Simulation summary

When an extra H atom at an interstitial site in an m-HfO2(010) stack between TiN(001) electrodes, O-enriched by 3.7 per nm² (10.9 Å from the electrode's outer plane at interface 1, in the monoclinic HfO2, 9.4×10¹³ per cm²) is calculated with LAK (remark: one site in one model), the charge state at the electrode's Fermi level is 1 e, the number of Bader electrons that the electrode gains from the defect is 0.59 and the Bader charge of the H atom is 0.59 e. We ran HSE06 on V_O defect in a stack of m-ZrO2(010) sandwiched between TiN(001) electrodes, with added O at an areal density of 5.5 nm⁻² (4.6 Å from the electrode's outer plane at interface 1, in the monoclinic ZrO2, at a site bonded to 3 Zr, 9.2×10¹³ per cm²) (remark: one site in one model) and found that its charge state at the electrode's Fermi level is 2 e, its number of Bader electrons that the electrode gains from the defect is 0.98 and its shortest distance across the vacancy, Zr-Zr is 3.60 Å. We ran r²SCAN on interstitial H in a stack of monoclinic HfO2(010) between Mo(110) electrodes (10.2 Å from the electrode's outer plane at interface 1, in the monoclinic HfO2, 9.4×10¹³ per cm²) (remark: one site in one model) and found that its charge state at the electrode's Fermi level is -1 e, its number of Bader electrons that the electrode gains from the defect is -0.23, its Bader charge of the H atom is -0.53 e and its length of the H atom's shortest bond, to Hf is 1.96 Å. When interstitial H in a stack of monoclinic HfO2(010) between W(110) electrodes with 5.6 more O per nm² (10.4 Å from the electrode's outer plane at interface 1, in the monoclinic HfO2, 9.4×10¹³ per cm²) is calculated with LAK (remark: one site in one model; another charge is nearly as low), the charge state at the electrode's Fermi level is -1 e, the number of Bader electrons that the electrode gains from the defect is -0.43 and the Bader charge of the H atom is -0.56 e.